Calculated properties

WMo6 (space group I4/mmm) by r2SCAN+rVV10 (remark: doubtful) -> density of electronic states g(E) within roughly 0.2 eV on either side of the Fermi level 0.505 states/eV per atom
CaCrF$_6$ (space group #148) by DFT (LDA) -> density of electronic states g(E) within roughly 0.2 eV on either side of the Fermi level 0.945 states/eV per atom, spin polarization around the Fermi energy 100 %, largest local magnetic moment (spin contribution) 1.825 Bohr magnetons
RuPdGe2Si2 (space group R-3m), on the lattice of RuNiGe2Si2 by DFT-PBEsol -> density of electronic states g(E) within roughly 0.2 eV on either side of the Fermi level 0.366 states/eV per atom
Al$_2$Co$_3$Cu (space group #156), P = 4.5 GPa by GAM -> density of electronic states g(E) within roughly 0.2 eV on either side of the Fermi level 0.875 states/eV per atom, spin polarization around the Fermi energy -62.21 %, largest local magnetic moment (spin contribution) 1.671 Bohr magnetons
Cu2DySi2 (space group #139) by PBEsol+SOC (remark: doubtful) -> density of electronic states g(E) within roughly 0.2 eV on either side of the Fermi level 1.587 states/eV per atom
ordered Ta$_{0.2}$Nb$_{0.8}$ (space group #87) by DFT-HSE06 -> density of electronic states g(E) within roughly 0.2 eV on either side of the Fermi level 1.188 states/eV per atom
VZr$_8$ (space group #139), ε$_{biax}$ = +3% in the (001) plane by v2-sregTM -> density of electronic states g(E) within roughly 0.2 eV on either side of the Fermi level 1.552 states/eV per atom
Cu7Ge (space group Fm-3m) by rSCAN (remark: doubtful) -> density of electronic states g(E) within roughly 0.2 eV on either side of the Fermi level 0.266 states/eV per atom
AlSe$_2$Ta$_2$ (space group #166) by optB88-vdW -> density of electronic states g(E) within roughly 0.2 eV on either side of the Fermi level 0.465 states/eV per atom
LiMnNi$_2$ (space group #225) by MS-B86bl (remark: doubtful) -> density of electronic states g(E) within roughly 0.2 eV on either side of the Fermi level 0.474 states/eV per atom
As$_2$Cs$_4$CuHg (space group #12) by DFT-HSE06 -> density of electronic states g(E) within roughly 0.2 eV on either side of the Fermi level 0.467 states/eV per atom
Lu2C (space group R-3m) by PBEsol+SOC -> density of electronic states g(E) within roughly 0.2 eV on either side of the Fermi level 0.775 states/eV per atom